Computed values

* gaseous Te(tBu)Cl, name: (tert-butyl)chlorotellurium: CCSD(T)//ωB97X-D3(BJ) (remark: not checked against measurements) IE_v 8.10 eV, adiabatic ionisation energy 8.04 eV, VEA 0.32 eV, adiabatic electron affinity (EA_a) 1.46 eV, vertical photodetachment energy of the anion 2.43 eV
* wurtzite AlN in #186, complex of aluminum-site scandium and aluminum-site hafnium, charge 0, spin 1/2, about C1 symmetry, nucleus: Al with 4 N at 1.84 to 1.91 Å, 3.14 Å from the atom with the most spin: PBEsol on HSE06 geometries (remark: the isotropic part lacks core polarization) isotropic hyperfine parameter a for ²⁷Al 20.6 MHz, ²⁷Al anisotropic hyperfine constant b (A∥ = a + 2b) 0.73 MHz
* reaction NiCp2* + H* → Ni(Cp)* + CpH* on Ni/Si-terminated NiSi(010) (axes b < a < c): rev-vdW-DF2 (remark: this method puts whole depositions too far uphill) reaction energy at infinite separation of the adsorbed species -2.67 eV
* amorphous InZnO_x (In/Zn = 5/1), O atom (bonded to 3 In; 3.27 Å from the defect) at interstitial H (charge +1; as a hydroxyl; nearest metals Zn at 2.5 Å, In at 2.6 Å, In at 2.6 Å, In at 3.0 Å and Zn at 3.2 Å): HSE06 on r2SCAN geometries (remark: such values missed their lab check; a learned potential made the glass) ¹⁷O quadrupole coupling C_Q (eQV_zz/h) 4.41 MHz
* gaseous SiOClBr, name: bromochlorooxosilicon: binary-encounter-Bethe (BEB) theory on G0W0 levels//ωB97X-D3(BJ) (remark: not checked against measurements) total EI cross section (12 eV) 0.0776 Å², total EI cross section (15 eV) 1.25 Å², total EI cross section (20 eV) 3.98 Å², total EI cross section (30 eV) 7.65 Å², total EI cross section (50 eV) 10.7 Å², total EI cross section (70 eV) 11.2 Å²
* RuAl(110) (clean surface), surface Ru atom (bonded to 6 Al and 4 Ru, and to C and Co of the adsorbate; level with the adsorbate-free surface's top heavy atom) beside intact adsorbed dicobalt hexacarbonyl tert-butylacetylene, areal coverage of 1.00 per square nanometer: RPBE ΔSCF on r2SCAN+rVV10 geometries (remark: its lab check passed, but had no case like this; partly dissociated, with a bond stretched by over 18%; at best metastable, as a reacted form is lower) Ru 3d5/2 chemical shift referenced to the substrate's own Ru 3d5/2 line 0.29 eV
* Si3Ge (P-4m2) doped with manganese to 7.5×10²⁰ cm⁻³ (6.25% of the germanium sites), ordered alloy supercell, periodic charge-neutral doping, pristine r2SCAN lattice constants, SOC not included: HSE06 on r2SCAN geometries (remark: not checked against measurements) calculated EC − EV of the undoped host 0.907 eV
* cubic Cu in #225, random substitution of copper by titanium, concentration of 2.9 per 100 host sites, no thermal vibrations, isotropic average: PBEsol + Kubo-Greenwood electrical resistivity in the T → 0 limit 28.4 uOhm cm, specific residual resistivity of the defects ρ0/c 9.8 μΩ cm per % of sites
* unsupported (101) nanosheet comprising 6 cationic layers of t-ZrO2 (P42/nmc), indexed on a 3.6 × 3.6 × 5.2 Å cell, with 2 H2O taken up on each face, doped with 1 Ge for Zr per 45 Å² cell, dopants in the outermost cation layer: one-shot HSE06 on r2SCAN+rVV10 orbitals and geometries (remark: the same calculation in r2SCAN+rVV10 missed its lab check) segregation energy of Ge from the film's middle, negative if favorable -0.458 eV per Ge
* orthorhombic Sb2Se3, phosphorus interstitial: r2SCAN+rVV10 with HSE06 band edges (remark: a lower state may be missing; a further charge may be stable) highest thermodynamically stable charge state 3 e, lowest stable defect charge state -1 e
* reactant complex of the gas-phase reaction Ta(N(CH3)2)5 + SiH3OH → Ta(N(CH3)2)4(OSiH3) + HN(CH3)2, singlet; second reactant: a molecular model of a lone silanol, in its smallest model; surface modeled: silica: ωB97X-D3(BJ) separation of the hydrogen and nitrogen atoms between which the reaction forms a bond 2.57 Å, MBO(H–N) for the bond formed during the reaction 0.00
* clean aluminum (111) surface, ordered monolayer of the phosphonic acid C7H9O3P (R-PO(OH)2 → RPO3H* + ½ H2, R = benzyl), packing density 3.63 molecules/nm², 1 per supercell: rev-vdW-DF2 ⟨N_bonds⟩ (molecule–surface) 2 per molecule, mean bond length between adsorbate O and surface Al 1.94 Å
* subsurface interstitial P under the Mo(110) surface, 1.8 P atoms/nm², most stable site up to 2.15 Å deep: BEEF-vdW on rescaled rev-vdW-DF2 geometries (remark: the same calculation in rev-vdW-DF2 missed its lab check on pure metals; metastable, as a structure with a displaced host atom lies over 1 eV lower) E_abs = E(host + P) − E(host) − [E(PH3, gas) − 3/2 E(H2, gas)] 3.96 eV, E_rel with respect to P_ads 6.30 eV
* β-Si3N4(0001) covered with NH2 (6.0 nm⁻²) and NH (6.0 nm⁻²), band of the rock of CH3 bonded to C (the higher in wavenumber of 2 such; 2 modes per cell) at the reacting site after the step Ru(dmbd)(CO)3 → Ru(dmbd)(CO)2* + CO (dmbd = 2,3-dimethylbutadiene), 1.5 nm² supercell: rev-vdW-DF2 (remark: such values missed their lab check in r2SCAN+rVV10; the product may have lower forms) harmonic band position averaged over modes with intensities as weights 1018 cm^-1
* tetragonal Al3Zr in #139, freestanding nanowire (growth direction [110], diameter 0.56 nm), Strukturbericht D0₂₃, 8 atoms per translational repeat, stoichiometry Al6Zr2: RPBE on rescaled r2SCAN geometries (remark: not checked against measurements; partly reconstructed from the ideal cut) energy ΔE above the bulk crystalline phase (T = 0 K) 1.189 eV/atom, effective surface energy γ_eff at 0 K (excess energy per nominal area) 1.51 J/m^2
* reaction Sc(acac)3(g) + SiH3CH3(g) → ScSi(s) + 9/4 CH3C(O)CHCCH2(g) + 15/4 CO(g) + 19/4 H2(g) + CH4(g), acac: acetylacetonate: ωB97M(2) with measured sublimation enthalpies and rev-vdW-DF2's formation energy of the solid (remark: the same calculation in ωB97M-V missed its lab check) ΔHr at 298 K 12.65 eV